Crystal; Symmetry; Functional; Result
Br2FMnRb; P4/mmm; r2SCAN+U+rVV10; "m*_DOS (electrons) 0.39 m_e; CB effective density of states at 300 K 6.1e+18 cm^-3; ΔE to next CB (same spin) 0.44 eV; mh* 4.8 m_e; m*_DOS,h 14 m_e; effective density of states for holes at T = 300 K 1.4e+21 cm^-3"
sodium silver chloride NaAgCl2; R-3m; r2SCAN; "m*_DOS (electrons) 0.37 m_e; CB effective density of states at 300 K 5.7e+18 cm^-3; energy offset of the second conduction band from the first 2.61 eV; mh* 2.6 m_e; m*_DOS,h 9.3 m_e; effective density of states for holes at T = 300 K 7.1e+20 cm^-3"
cesium zirconium chloride Cs2ZrCl8; C2/m; r2SCAN+rVV10; "m*_DOS (electrons) 9.3 m_e; CB effective density of states at 300 K 7.1e+20 cm^-3; energy offset of the second conduction band from the first 0.84 eV; mh* 3.4 m_e; m*_DOS,h 4.5 m_e; effective density of states for holes at T = 300 K 2.4e+20 cm^-3"
bismuth magnesium titanium oxide Bi2MgTiO6; P2_1/c; r2SCAN; "m*_DOS (electrons) 0.94 m_e; CB effective density of states at 300 K 2.3e+19 cm^-3; energy offset of the second conduction band from the first 0.08 eV; mh* 1.5 m_e; m*_DOS,h 2.5 m_e; effective density of states for holes at T = 300 K 9.7e+19 cm^-3"
KTl2UBr8; P2/m; r2SCAN+rVV10; "m*_DOS (electrons) 14 m_e; CB effective density of states at 300 K 1.3e+21 cm^-3; ΔE to next CB (same spin) 0.00 eV; mh* 2.3 m_e; m*_DOS,h 2.2 m_e; effective density of states for holes at T = 300 K 8.1e+19 cm^-3"
lithium magnesium zinc fluoride Li2MgZnF6; R3; r2SCAN; "m*_DOS (electrons) 0.62 m_e; CB effective density of states at 300 K 1.2e+19 cm^-3; energy offset of the second conduction band from the first 4.85 eV; mh* 16 m_e; m*_DOS,h 20 m_e; effective density of states for holes at T = 300 K 2.2e+21 cm^-3"
NaNi2H3S2O10; C2/m; r2SCAN+U; "m*_DOS (electrons) 7.1 m_e; CB effective density of states at 300 K 4.7e+20 cm^-3; ΔE to next CB (same spin) 0.04 eV; separation between Ec↑ and Ec↓ 1.56 eV; mh* 3.2 m_e; m*_DOS,h 3.0 m_e"
Br3I4TeTi3; P3m1; r2SCAN+U+rVV10; "m*_DOS (electrons) 5.3 m_e; CB effective density of states at 300 K 3.1e+20 cm^-3; ΔE to next CB (same spin) 0.02 eV; mh* 3.0 m_e; m*_DOS,h 4.2 m_e; effective density of states for holes at T = 300 K 2.2e+20 cm^-3"
O7Pb2Rb2Si2; P-3m1; r2SCAN; "m*_DOS (electrons) 1.0 m_e; CB effective density of states at 300 K 2.5e+19 cm^-3; energy offset of the second conduction band from the first 1.92 eV; mh* 4.0 m_e; m*_DOS,h 13 m_e; effective density of states for holes at T = 300 K 1.2e+21 cm^-3"
EuBiW2O9; Pnma; r2SCAN; "m*_DOS (electrons) 15 m_e; CB effective density of states at 300 K 1.5e+21 cm^-3; ΔE to next CB (same spin) 0.00 eV; separation between Ec↑ and Ec↓ 3.02 eV; mh* 4.7 m_e; m*_DOS,h 6.7 m_e"
rubidium calcium bromide Rb4Ca3Br10; I4/mmm; r2SCAN+rVV10; "m*_DOS (electrons) 0.38 m_e; CB effective density of states at 300 K 6e+18 cm^-3; energy offset of the second conduction band from the first 0.27 eV; mh* 3.5 m_e; m*_DOS,h 4.7 m_e; effective density of states for holes at T = 300 K 2.6e+20 cm^-3"
C6H5N3O4; P-1; r2SCAN+rVV10; "m*_DOS (electrons) 8.8 m_e; CB effective density of states at 300 K 6.5e+20 cm^-3; energy offset of the second conduction band from the first 0.00 eV; mh* 15 m_e; m*_DOS,h 9.4 m_e; effective density of states for holes at T = 300 K 7.2e+20 cm^-3"
calcium cadmium tin bromide Ca2CdSnBr8; P2/m; r2SCAN+rVV10; "m*_DOS (electrons) 2.0 m_e; CB effective density of states at 300 K 7.3e+19 cm^-3; energy offset of the second conduction band from the first 0.26 eV; mh* 0.99 m_e; m*_DOS,h 1.2 m_e; effective density of states for holes at T = 300 K 3.3e+19 cm^-3"
MgZnSi2As4; I-4; r2SCAN; "m*_DOS (electrons) 0.43 m_e; CB effective density of states at 300 K 7e+18 cm^-3; energy offset of the second conduction band from the first 0.12 eV; mh* 0.41 m_e; m*_DOS,h 0.43 m_e; effective density of states for holes at T = 300 K 7.1e+18 cm^-3"
C12H12ClFN2O3; P-1; r2SCAN+rVV10; "m*_DOS (electrons) 9.3 m_e; CB effective density of states at 300 K 7.1e+20 cm^-3; energy offset of the second conduction band from the first 0.00 eV; mh* 3.4 m_e; m*_DOS,h 5.4 m_e; effective density of states for holes at T = 300 K 3.1e+20 cm^-3"
CeCs3Sb2Te6; C2/m; r2SCAN+rVV10; "m*_DOS (electrons) 3.1 m_e; CB effective density of states at 300 K 1.3e+20 cm^-3; ΔE to next CB (same spin) 0.00 eV; m*_DOS,h 18 m_e; effective density of states for holes at T = 300 K 2e+21 cm^-3; energy offset ΔE to the next same-spin valence band 0.69 eV"